Computed values

r²SCAN+rVV10 run on 66.7TiO2·18.9Ta2O5·6.9Nb2O5·7.5SiO2 glass (remark: a learned potential made the glass; this method failed its lab check; its conductivities tend to be low) finished: thermal conductivity at 300 K from Allen-Feldman theory = 0.876 W/m-K, thermal diffusivity a (T = 300 K) = 0.363 mm²/s
r²SCAN+rVV10 run on amorphous In76Sn17Hf7 oxide (remark: a learned potential made the glass; this method failed its lab check; its conductivities tend to be low) finished: thermal conductivity at 300 K from Allen-Feldman theory = 0.783 W/m-K, thermal diffusivity a (T = 300 K) = 0.319 mm²/s
r²SCAN+rVV10 run on 77SnO2·13ZnO·10WO3 glass (remark: a learned potential made the glass; this method failed its lab check; its conductivities tend to be low) finished: thermal conductivity at 300 K from Allen-Feldman theory = 0.726 W/m-K, thermal diffusivity a (T = 300 K) = 0.303 mm²/s
r²SCAN+rVV10 run on amorphous Hf58Mg42 oxide (remark: a learned potential made the glass; this method failed its lab check; its conductivities tend to be low) finished: thermal conductivity at 300 K from Allen-Feldman theory = 0.853 W/m-K, thermal diffusivity a (T = 300 K) = 0.326 mm²/s
r²SCAN+rVV10 run on 57Ta2O5·43Bi2O3 glass (remark: a learned potential made the glass; this method failed its lab check; its conductivities tend to be low) finished: thermal conductivity at 300 K from Allen-Feldman theory = 0.612 W/m-K, thermal diffusivity a (T = 300 K) = 0.282 mm²/s
r²SCAN+rVV10 run on 65.8HfO2·23.5Sc2O3·10.7La2O3 glass (remark: a learned potential made the glass; this method failed its lab check; its conductivities tend to be low) finished: thermal conductivity at 300 K from Allen-Feldman theory = 0.821 W/m-K, thermal diffusivity a (T = 300 K) = 0.333 mm²/s
r²SCAN+rVV10 run on 95.3ZrO2·4.7Ta2O5 glass (remark: a learned potential made the glass; this method failed its lab check; its conductivities tend to be low) finished: thermal conductivity at 300 K from Allen-Feldman theory = 1.05 W/m-K, thermal diffusivity a (T = 300 K) = 0.411 mm²/s
r²SCAN+rVV10 run on 48.3Al2O3·18.3Sc2O3·33.3SiO2 glass (remark: a learned potential made the glass; this method failed its lab check; its conductivities tend to be low) finished: thermal conductivity at 300 K from Allen-Feldman theory = 1.21 W/m-K, thermal diffusivity a (T = 300 K) = 0.526 mm²/s
r²SCAN+rVV10 run on Sb30Te38Se32 glass (remark: a learned potential made the glass; this method failed its lab check; its conductivities tend to be low) finished: thermal conductivity at 300 K from Allen-Feldman theory = 0.157 W/m-K, thermal diffusivity a (T = 300 K) = 0.129 mm²/s
r²SCAN+rVV10 run on amorphous Si61Al39 oxynitride with 26% N (remark: a learned potential made the glass; this method failed its lab check; its conductivities tend to be low) finished: thermal conductivity at 300 K from Allen-Feldman theory = 1.17 W/m-K, thermal diffusivity a (T = 300 K) = 0.561 mm²/s
r²SCAN+rVV10 run on As47Se53 glass (remark: a learned potential made the glass; this method failed its lab check; its conductivities tend to be low) finished: thermal conductivity at 300 K from Allen-Feldman theory = 0.150 W/m-K, thermal diffusivity a (T = 300 K) = 0.110 mm²/s
r²SCAN+rVV10 run on Si0.58Al0.42O1.131N0.44 glass (remark: a learned potential made the glass; this method failed its lab check; its conductivities tend to be low) finished: thermal conductivity at 300 K from Allen-Feldman theory = 1.19 W/m-K, thermal diffusivity a (T = 300 K) = 0.559 mm²/s
r²SCAN+rVV10 run on Si5C84H11 glass (2.723 g/cc) (remark: a learned potential made the glass; this method failed its lab check; its conductivities tend to be low) finished: thermal conductivity at 300 K from Allen-Feldman theory = 1.69 W/m-K, thermal diffusivity a (T = 300 K) = 0.839 mm²/s
r²SCAN+rVV10 run on Ge34Sb15Te51 glass (remark: a learned potential made the glass; this method failed its lab check; its conductivities tend to be low) finished: thermal conductivity at 300 K from Allen-Feldman theory = 0.164 W/m-K, thermal diffusivity a (T = 300 K) = 0.129 mm²/s
r²SCAN+rVV10 run on amorphous Zn79Al21 oxide (remark: a learned potential made the glass; this method failed its lab check; its conductivities tend to be low) finished: thermal conductivity at 300 K from Allen-Feldman theory = 0.750 W/m-K, thermal diffusivity a (T = 300 K) = 0.284 mm²/s
r²SCAN+rVV10 run on amorphous Al60Si22Ti18 oxide (remark: a learned potential made the glass; this method failed its lab check; its conductivities tend to be low) finished: thermal conductivity at 300 K from Allen-Feldman theory = 1.19 W/m-K, thermal diffusivity a (T = 300 K) = 0.522 mm²/s
r²SCAN+rVV10 run on Hf0.7La0.3O0.74N0.74 glass (remark: a learned potential made the glass; this method failed its lab check; its conductivities tend to be low) finished: thermal conductivity at 300 K from Allen-Feldman theory = 0.758 W/m-K, thermal diffusivity a (T = 300 K) = 0.338 mm²/s
r²SCAN+rVV10 run on 58.8Ta2O5·16.7Ga2O3·24.6BaO glass (remark: a learned potential made the glass; this method failed its lab check; its conductivities tend to be low) finished: thermal conductivity at 300 K from Allen-Feldman theory = 0.630 W/m-K, thermal diffusivity a (T = 300 K) = 0.286 mm²/s
r²SCAN+rVV10 run on 83.5In2O3·16.5MgO glass (remark: a learned potential made the glass; this method failed its lab check; its conductivities tend to be low) finished: thermal conductivity at 300 K from Allen-Feldman theory = 0.805 W/m-K, thermal diffusivity a (T = 300 K) = 0.320 mm²/s
r²SCAN+rVV10 run on Sb59Te41 glass (remark: a learned potential made the glass; this method failed its lab check; its conductivities tend to be low) finished: thermal conductivity at 300 K from Allen-Feldman theory = 0.164 W/m-K, thermal diffusivity a (T = 300 K) = 0.139 mm²/s
r²SCAN+rVV10 run on 52Ta2O5·26Ga2O3·22Bi2O3 glass (remark: a learned potential made the glass; this method failed its lab check; its conductivities tend to be low) finished: thermal conductivity at 300 K from Allen-Feldman theory = 0.610 W/m-K, thermal diffusivity a (T = 300 K) = 0.277 mm²/s
r²SCAN+rVV10 run on As14Sb22Se64 glass (remark: a learned potential made the glass; this method failed its lab check; its conductivities tend to be low) finished: thermal conductivity at 300 K from Allen-Feldman theory = 0.156 W/m-K, thermal diffusivity a (T = 300 K) = 0.116 mm²/s
r²SCAN+rVV10 run on amorphous Zn41In28Sn24W7 oxide (remark: a learned potential made the glass; this method failed its lab check; its conductivities tend to be low) finished: thermal conductivity at 300 K from Allen-Feldman theory = 0.717 W/m-K, thermal diffusivity a (T = 300 K) = 0.285 mm²/s
r²SCAN+rVV10 run on amorphous Ge48Sb14Te38 (remark: a learned potential made the glass; this method failed its lab check; its conductivities tend to be low) finished: thermal conductivity at 300 K from Allen-Feldman theory = 0.169 W/m-K, thermal diffusivity a (T = 300 K) = 0.127 mm²/s